| compound | symmetry | system | functional | remark | result |
|---|---|---|---|---|---|
| BiSbSeTe2 | R3m | sheet, 2 layers | PBEsol+D3(BJ)+SOC | doubtful: the gap is so narrow that the bands may be crossed or inverted | calculated minimum direct band gap 0.110 eV |
| WTaTe<sub>4</sub> | No. 187 | neutral missing W atom (v<sub>W</sub>), 24-atom cell | r2SCAN+rVV10 | - | DOS near E<sub>F</sub> (about ±0.4 eV) 0.610 states/eV per atom |
| NbMnGe<sub>4</sub> | No. 12 | (100) surface, 16.8 Å film | MACE-MPA-0 (machine-learned potential) | - | surface energy γ 0.78 J m-2 |
| Ti<sub>3</sub>Co<sub>3</sub>Si<sub>2</sub>Ge | No. 174 | - | r2SCAN+rVV10 | - | magnetic moment per atom 0.15 μB per atom |